Calculated properties

formula; system; functional; remark; result
aqueous conversion of [Ru(C2H6O2)(H2O)4]³⁺ (octahedral, doublet, ligand bound by 2 alcohol OH, protonated at coordinated alcohol O ×2) to [Ru(C2H6O2)(H2O)5]³⁺ (octahedral, doublet, ligand bound by 1 alcohol OH, protonated at alcohol O and coordinated alcohol O); "balanced by liquid water; ligand, in any protonation state: ethylene glycol"; PBE0-D3(BJ)/SMD//B3LYP-D4 with no outer waters; not checked against measurements; standard Gibbs energy change (ΔG°, 25 °C) -2.6 kJ mol⁻¹
clean (110) facet of W; "reaction Hf(NMe2)4 → C8H23HfN4* + H* (by C-H scission; Hf(NMe2)4 = tetrakis(dimethylamido)hafnium) at a full inhibitor layer of butylamine (bound by BuNH2 → C4H10N* + ½ H2; 6.1 per nm²), surface cell area 1.48 nm²"; rev-vdW-DF2//r2SCAN+rVV10; "not checked against measurements; from a constrained structure, not a true saddle; the inhibitors move aside, over an unknown barrier"; "ΔE‡ relative to the separated reactants 6.76 eV; activation energy Ea referenced to the adsorbed state 7.28 eV; inhibitor-induced shift in transition-state energy (inhibited minus uninhibited surface, each at its best site) 9.80 eV"